Computed values

Calculations on orthorhombic ZrTiSi2 (space group Pmn21, no. 31) (-2% uniaxial strain along [001]) with DFT-PBEsol yield a longest Zr–neighbour distance in the first coordination sphere of 2.904 Å and a mean transverse normal strain of 0.472 %.
With DFT-PBE, we obtain for ZrVW (space group Imma) (-1.2% biaxial strain in the (010) plane) a longest Zr–neighbour distance in the first coordination sphere of 3.273 Å and a strain perpendicular to the (010) plane of 1.418 %.
With DFT-r2SCAN, we obtain for monoclinic CuZr (space group Cm, no. 8) (-0.5% biaxial strain in the (001) plane) a longest Zr–neighbour distance in the first coordination sphere of 3.325 Å and a strain perpendicular to the (001) plane of 0.573 %.
Calculations on BaPbZr2O6 (space group Cm) (-2.25% biaxial strain in the (100) plane) with DFT-PBEsol yield a longest Zr–neighbour distance in the first coordination sphere of 2.161 Å and a strain perpendicular to the (100) plane of 1.961 %.
Calculations on MnP-type ZrTe (space group Pnma, no. 62) (+0.5% uniaxial strain along [100]) with DFT-PBE yield a longest Zr–neighbour distance in the first coordination sphere of 3.249 Å and a mean transverse normal strain of -0.200 %.
Calculations on ferroelectric orthorhombic ZrO2 (-1.2% biaxial strain in the (100) plane) with DFT-PBE yield a longest Zr–neighbour distance in the first coordination sphere of 2.284 Å and a strain perpendicular to the (100) plane of 0.809 %.
Calculations on orthorhombic TiZr2O6 (space group Immm, no. 71) (at 1.5 GPa) with DFT-PBE yield a longest Zr–neighbour distance in the first coordination sphere of 2.214 Å and a relative volume change of -0.623 %.
Calculations on Co6HfZr2Si6 (space group C2/m) (-1.6% biaxial strain in the (001) plane) with DFT-r2SCAN yield a longest Zr–neighbour distance in the first coordination sphere of 3.052 Å and a strain perpendicular to the (001) plane of 1.013 %.
Calculations on orthorhombic Pb2ZrSnO6 (space group Pmm2, no. 25) (+3.6% biaxial strain in the (010) plane) with DFT-PBEsol yield a longest Zr–neighbour distance in the first coordination sphere of 2.377 Å and a strain perpendicular to the (010) plane of -2.192 %.
With DFT-PBEsol, we obtain for monoclinic HfZrTi2O8 (space group Pm, no. 6) (-2% uniaxial strain along [001]) a longest Zr–neighbour distance in the first coordination sphere of 2.097 Å and a mean transverse normal strain of 0.841 %.
Calculations on HfZrTi2Mo2N6 (space group Pm) (-1% biaxial strain in the (001) plane) with DFT-r2SCAN yield a longest Zr–neighbour distance in the first coordination sphere of 2.256 Å and a strain perpendicular to the (001) plane of 0.857 %.
With DFT-PBEsol, we obtain for monoclinic ZrS2 (space group P21/c, no. 14) (+1.2% biaxial strain in the (001) plane) a longest Zr–neighbour distance in the first coordination sphere of 2.684 Å and a strain perpendicular to the (001) plane of -1.224 %.